## orthorhombic Be$_3$O$_5$Zn$_2$ [#36]
r2SCAN+rVV10 results
elastic shear modulus: 96 GPa
E-modulus: 247 GPa

## double perovskite La$_2$MnO$_6$Ti
r2SCAN+U results
elastic shear modulus: 72 GPa
E-modulus: 188 GPa

## Y3Ge5Br [Pmmn]
DFT (PBEsol) results
elastic shear modulus: 46 GPa
E-modulus: 113 GPa

## rhombohedral CuO$_3$Ta [#167]
r2SCAN+U results
elastic shear modulus: 86 GPa
E-modulus: 228 GPa

## orthorhombic B$_2$O$_5$Si [#33]
r2SCAN meta-GGA results
elastic shear modulus: 20 GPa
E-modulus: 43 GPa

## monoclinic Mg$_{11}$O$_{21}$V$_{10}$ [#8]
r2SCAN meta-GGA results
elastic shear modulus: 115 GPa
E-modulus: 283 GPa

## orthorhombic Be$_2$O$_3$Zn [#36]
r2SCAN+rVV10 results
elastic shear modulus: 110 GPa
E-modulus: 280 GPa

## orthorhombic K$_3$NbS$_3$Te [#62]
r2SCAN+rVV10 results
elastic shear modulus: 8 GPa
E-modulus: 20 GPa

## orthorhombic NiO$_4$Rh$_2$ [#74]
r2SCAN+U results
elastic shear modulus: 51 GPa
E-modulus: 142 GPa

## tetragonal P$_2$Pa [#129]
r2SCAN meta-GGA results
elastic shear modulus: 67 GPa
E-modulus: 172 GPa

## rhombohedral HfMo$_2$O$_8$ [#148]
r2SCAN meta-GGA results
elastic shear modulus: 8 GPa
E-modulus: 20 GPa

## Rb3Ga10Sb7 [I41md]
r2SCAN+rVV10 results
elastic shear modulus: 29 GPa
E-modulus: 73 GPa

## InCrS2 [P2/c]
r2SCAN meta-GGA results
elastic shear modulus: 32 GPa
E-modulus: 82 GPa

## hexagonal HfRe$_4$Y [#186]
r2SCAN meta-GGA results
elastic shear modulus: 62 GPa
E-modulus: 173 GPa

## hexagonal AsBe$_5$CsHf$_6$Te$_6$ [#189]
r2SCAN+rVV10 results
elastic shear modulus: 16 GPa
E-modulus: 41 GPa

## Y4MnS7 [Cm]
r2SCAN+rVV10 results
elastic shear modulus: 39 GPa
E-modulus: 100 GPa

## trigonal Au$_4$B$_2$Ca$_3$F$_{32}$ [#143]
r2SCAN+rVV10 results
elastic shear modulus: 5 GPa
E-modulus: 13 GPa

## triclinic Ba$_4$Mn$_4$MoO$_{28}$P$_7$ [#1]
r2SCAN+U results
elastic shear modulus: 25 GPa
E-modulus: 66 GPa

## trigonal AlB$_6$C$_6$Li$_3$ [#162]
r2SCAN+rVV10 results
elastic shear modulus: 127 GPa
E-modulus: 308 GPa

## ZrV2O7 [Pa-3]
r2SCAN meta-GGA results
elastic shear modulus: 32 GPa
E-modulus: 84 GPa

## Hf2ZrO5Se [P21/c]
r2SCAN+rVV10 results
elastic shear modulus: 89 GPa
E-modulus: 227 GPa

## GdMnBi2 [P4/nmm]
r2SCAN meta-GGA results
elastic shear modulus: 35 GPa
E-modulus: 87 GPa

## LiTmHfSe4 [P4122]
r2SCAN+rVV10 results
elastic shear modulus: 21 GPa
E-modulus: 56 GPa

## monoclinic Al$_{11}$O$_{18}$Rb$_3$ [#11]
r2SCAN+rVV10 results
elastic shear modulus: 44 GPa
E-modulus: 116 GPa

## tetragonal Mg$_9$SnTe$_{20}$Zn$_{10}$ [#82]
r2SCAN meta-GGA results
elastic shear modulus: 13 GPa
E-modulus: 34 GPa

## Y3AsTe3 [I4132]
r2SCAN+rVV10 results
elastic shear modulus: 32 GPa
E-modulus: 78 GPa

## orthorhombic AlGaOs [#43]
r2SCAN meta-GGA results
elastic shear modulus: 120 GPa
E-modulus: 302 GPa

## monoclinic O$_5$TeTi [#14]
r2SCAN meta-GGA results
elastic shear modulus: 84 GPa
E-modulus: 209 GPa

## triclinic CaLi$_2$N$_6$Na$_2$Si$_2$Sr$_2$ [#1]
r2SCAN meta-GGA results
elastic shear modulus: 43 GPa
E-modulus: 109 GPa

## monoclinic AsFeO$_4$ [#14]
r2SCAN meta-GGA results
elastic shear modulus: 40 GPa
E-modulus: 104 GPa

## Ca4GeSi [Pmc21]
r2SCAN+rVV10 results
elastic shear modulus: 25 GPa
E-modulus: 61 GPa

## triclinic AsCd$_2$GeP$_3$Si [#1]
r2SCAN meta-GGA results
elastic shear modulus: 38 GPa
E-modulus: 98 GPa